Compound	Symmetry	System	Method	Remark	Result
gallium arsenide	#216	N_As at the Ga core of the perfect 60° dislocation, Burgers vector 1/2⟨110⟩, line along ⟨110⟩, glide plane (111), core structure: glide set, with a 5/7 ring and a single period, one defect per 16.0 Å of line	HSE06 on r2SCAN geometries	the same calculation in r2SCAN missed its lab check in Si	dislocation binding energy for a Fermi level 0.17 eV above the valence band maximum, positive if attractive 1.02 eV; dislocation binding energy for a Fermi level 1.08 eV above the valence band maximum, positive if attractive 1.19 eV
silicon carbide	#186	S_C at the C core of the basal-plane 90° Shockley partial dislocation, 4H polytype, Burgers vector 1/3⟨1-100⟩, line along ⟨11-20⟩, glide plane (0001), core structure: glide set, with the single-period reconstruction, one defect per 12.3 Å of line	HSE06 on r2SCAN geometries	the same calculation in r2SCAN missed its lab check in Si; the clean core has a lower form, which was corrected for	defect–dislocation binding energy at midgap E_F, q = +1 at the core and q = +2 in the bulk, positive for attraction 1.50 eV; binding energy to the dislocation in charge state +2 (positive = attractive) 0.87 eV; binding energy to the dislocation in charge state +1 (positive = attractive) 2.52 eV; binding energy to the dislocation in charge state 0 (positive = attractive) 3.46 eV
indium phosphide	#216	Si substituting for P at the P-core 60° perfect dislocation, Burgers vector 1/2⟨110⟩, line along ⟨110⟩, glide plane (111), core structure: glide set, with a 5/7 ring and a single period, one defect per 16.7 Å of line	HSE06 on r2SCAN geometries	the same calculation in r2SCAN missed its lab check in Si; includes the potential of a charged line, which depends on the cell	dislocation binding energy for a Fermi level 0.81 eV above the valence band maximum, positive if attractive 1.50 eV; dislocation binding energy for a Fermi level 1.2 eV above the valence band maximum, positive if attractive 0.72 eV
gallium nitride	#186	N-site Se at an a-type TED, Burgers vector 1/3⟨11-20⟩, line along [0001], glide plane (1-100), core structure: 8 ring, one defect per 10.4 Å of line	HSE06 on r2SCAN geometries	the same calculation in r2SCAN missed its lab check in Si; the clean core has a lower form, which was corrected for; the core shifts or is rebuilt, so it depends on the defects' spacing	binding energy to the dislocation in charge state +1 (positive = attractive) 2.85 eV
germanium	#227	interstitial F at the perfect screw dislocation, Burgers vector 1/2⟨110⟩, line along ⟨110⟩, core structure: glide set, reconstructed with a double period, one defect per 16.1 Å of line	dielectric-dependent r2SCAN hybrid on r2SCAN geometries	the same calculation in r2SCAN missed its lab check in Si; an electronic state is unsure	binding energy to the dislocation, positive if they attract, Fermi level 48% of the way up the gap, charge +1 at the core and -1 in the bulk 0.82 eV
AlAs	F-43m	interstitial Zn at the As core of the 90° Shockley partial, Burgers vector 1/6⟨112⟩, line along ⟨110⟩, glide plane (111), core structure: glide set, with the double-period reconstruction, one defect per 16.1 Å of line	HSE06 on r2SCAN geometries	the same calculation in r2SCAN missed its lab check in Si; the core shifts or is rebuilt, so it depends on the defects' spacing; includes the potential of a charged line, which depends on the cell	dislocation binding energy for a Fermi level 0.77 eV above the valence band maximum, positive if attractive 0.87 eV; dislocation binding energy for a Fermi level 1.45 eV above the valence band maximum, positive if attractive 3.27 eV
Si	Fd-3m	interstitial V at the Lomer edge dislocation, Burgers vector 1/2⟨110⟩, line along ⟨110⟩, glide plane (001), core structure: 5/7 ring, one defect per 15.4 Å of line	DFT-r2SCAN	this method missed its lab check; may be much too strong, as the cell's other dislocations add to the shear; the clean core has a lower form, which was corrected for; the crystal between the cell's cores is strongly sheared	defect–dislocation binding energy at midgap E_F, q = 0 at the core and q = +1 in the bulk, positive for attraction 0.40 eV; binding energy to the dislocation in charge state +2 (positive = attractive) 0.35 eV; binding energy to the dislocation in charge state +1 (positive = attractive) 0.30 eV; binding energy to the dislocation in charge state 0 (positive = attractive) 0.59 eV
gallium phosphide	#216	Si_P at the Ga core of the perfect 60° dislocation, Burgers vector 1/2⟨110⟩, line along ⟨110⟩, glide plane (111), core structure: glide set, with a 5/7 ring and a single period, one defect per 15.4 Å of line	DFT-r2SCAN	this method missed its lab check in Si; includes the potential of a charged line, which depends on the cell	binding energy to the dislocation in charge state -1 (positive = attractive) 0.74 eV
gallium antimonide	#216	Te_Sb at the Sb core of the 90° Shockley partial dislocation, Burgers vector 1/6⟨112⟩, line along ⟨110⟩, glide plane (111), core structure: glide set, with the double-period reconstruction, one defect per 17.3 Å of line	dielectric-dependent r2SCAN hybrid on r2SCAN geometries	the same calculation in r2SCAN missed its lab check in Si; includes the potential of a charged line, which depends on the cell; an electronic state is unsure	defect–dislocation binding energy at midgap E_F, q = -1 at the core and q = +1 in the bulk, positive for attraction 0.62 eV